DFT results

SrSc₂F₈ in No. 12 by r²SCAN -> linear strain along a (%) per 1% increase in volume 0.30, percentage b-axis strain at 1% volumetric strain 0.32, % change in c per 1% change in cell volume 0.35
η-AuSn4 in Ccce by r²SCAN -> linear strain along a (%) per 1% increase in volume 0.32, percentage b-axis strain at 1% volumetric strain 0.34, % change in c per 1% change in cell volume 0.34
copper(I) oxide (Cu₂O) in No. 141 by r²SCAN -> linear strain along a (%) per 1% increase in volume -0.02, % change in c per 1% change in cell volume 1.05
Zr₂Fe₃Ge in No. 194 by r²SCAN -> linear strain along a (%) per 1% increase in volume 0.31, % change in c per 1% change in cell volume 0.38
Ca₃Co₂O₆ in No. 15 by r²SCAN+U -> linear strain along a (%) per 1% increase in volume 0.31, percentage b-axis strain at 1% volumetric strain 0.34, % change in c per 1% change in cell volume 0.36
Ba6Ni5O15 in R32 by r²SCAN+U -> linear strain along a (%) per 1% increase in volume 0.38, % change in c per 1% change in cell volume 0.24
chalcopyrite copper indium telluride by r²SCAN+rVV10 -> linear strain along a (%) per 1% increase in volume 0.33, % change in c per 1% change in cell volume 0.34
CuAu-ordered GaAlAs2 in P-4m2 by r²SCAN -> linear strain along a (%) per 1% increase in volume 0.34, % change in c per 1% change in cell volume 0.33
La₃TiSb₅ in No. 193 by r²SCAN+rVV10 -> linear strain along a (%) per 1% increase in volume 0.32, % change in c per 1% change in cell volume 0.35
AlV3O9 in C2/c by r²SCAN -> linear strain along a (%) per 1% increase in volume 0.41, percentage b-axis strain at 1% volumetric strain 0.17, % change in c per 1% change in cell volume 0.43
Bi₃O₂S₃ in No. 139 by r²SCAN+rVV10 -> linear strain along a (%) per 1% increase in volume 0.21, % change in c per 1% change in cell volume 0.57
ZnC4N6 in Pnma by r²SCAN+rVV10 -> linear strain along a (%) per 1% increase in volume 0.09, percentage b-axis strain at 1% volumetric strain 0.19, % change in c per 1% change in cell volume 0.72
Zr3AlN in Cmcm by r²SCAN -> linear strain along a (%) per 1% increase in volume 0.28, percentage b-axis strain at 1% volumetric strain 0.41, % change in c per 1% change in cell volume 0.31
lithium niobite (LiNbO₂) in No. 194 by r²SCAN -> linear strain along a (%) per 1% increase in volume 0.24, % change in c per 1% change in cell volume 0.52
Sr2MnMoO6 in P21/c by r²SCAN+U -> linear strain along a (%) per 1% increase in volume 0.29, percentage b-axis strain at 1% volumetric strain 0.38, % change in c per 1% change in cell volume 0.31
CaBi2Se4 in R-3m by r²SCAN+rVV10 -> linear strain along a (%) per 1% increase in volume 0.18, % change in c per 1% change in cell volume 0.64
Mn₅Co in No. 65 by r²SCAN -> linear strain along a (%) per 1% increase in volume 0.32, percentage b-axis strain at 1% volumetric strain 0.37, % change in c per 1% change in cell volume 0.32
Y₃WB₇ in No. 63 by r²SCAN -> linear strain along a (%) per 1% increase in volume 0.34, percentage b-axis strain at 1% volumetric strain 0.37, % change in c per 1% change in cell volume 0.29
Cu2CdGeS4 in I-42m by r²SCAN -> linear strain along a (%) per 1% increase in volume 0.30, % change in c per 1% change in cell volume 0.41
CaZn₂ in No. 194 by r²SCAN -> linear strain along a (%) per 1% increase in volume 0.35, % change in c per 1% change in cell volume 0.31
lead bromide iodide (PbIBr) in No. 62 by r²SCAN+rVV10 -> linear strain along a (%) per 1% increase in volume 0.39, percentage b-axis strain at 1% volumetric strain 0.13, % change in c per 1% change in cell volume 0.48
marcasite-type ruthenium diantimonide in No. 58 by r²SCAN -> linear strain along a (%) per 1% increase in volume 0.24, percentage b-axis strain at 1% volumetric strain 0.29, % change in c per 1% change in cell volume 0.46
Pt₂In₃ in No. 164 by r²SCAN -> linear strain along a (%) per 1% increase in volume 0.35, % change in c per 1% change in cell volume 0.30
AgGa₃As₂Se₂ in No. 115 by r²SCAN -> linear strain along a (%) per 1% increase in volume 0.35, % change in c per 1% change in cell volume 0.31
Sr₂ScCrAsO₃ in No. 129 by r²SCAN -> linear strain along a (%) per 1% increase in volume 0.26, % change in c per 1% change in cell volume 0.49
SrBe(OH)₄ in No. 142 by r²SCAN -> linear strain along a (%) per 1% increase in volume 0.41, % change in c per 1% change in cell volume 0.19
CaNi(SO4)2 in C2/m by r²SCAN+U -> linear strain along a (%) per 1% increase in volume 0.52, percentage b-axis strain at 1% volumetric strain 0.11, % change in c per 1% change in cell volume 0.36
LuV₂O₆ in No. 2 by r²SCAN+U -> linear strain along a (%) per 1% increase in volume 0.41, percentage b-axis strain at 1% volumetric strain 0.46, % change in c per 1% change in cell volume 0.18
SrPd in No. 63 by r²SCAN -> linear strain along a (%) per 1% increase in volume 0.38, percentage b-axis strain at 1% volumetric strain 0.34, % change in c per 1% change in cell volume 0.27
In₆TeO₁₂ in No. 148 by r²SCAN -> linear strain along a (%) per 1% increase in volume 0.34, % change in c per 1% change in cell volume 0.32
La₃CuGeS₇ in No. 173 by r²SCAN -> linear strain along a (%) per 1% increase in volume 0.31, % change in c per 1% change in cell volume 0.39
Pd₅Se in No. 12 by r²SCAN -> linear strain along a (%) per 1% increase in volume 0.30, percentage b-axis strain at 1% volumetric strain 0.31, % change in c per 1% change in cell volume 0.32